First-principles data

At the DFT (r2SCAN) level, AlTi4N3 (P-6m2) shows a minimum eigenvalue of the electron-phonon resistivity tensor ρ_e-ph at room temperature of 35.68 μΩ·cm, a resistivity anisotropy ρ_max/ρ_min of 2.09, a phonon contribution to the resistivity at 77 K (Ziman formula, r2SCAN meta-GGA) of 2.13 μΩ·cm, a r2SCAN phonon-limited TCR at room temperature of 0.477 % per K, an electron transport lifetime τ_tr at room temperature (Drude model, r2SCAN) of 41.5 fs and a r2SCAN plasma frequency of 1.65 eV.
According to DFT (r2SCAN), Ba4Al4Si4H3 (P3m1) has a density of 3.80 g cm⁻³, a cohesive energy of the solid of 3.73 eV per atom and a total DOS at the Fermi energy of 0.05 per eV per atom.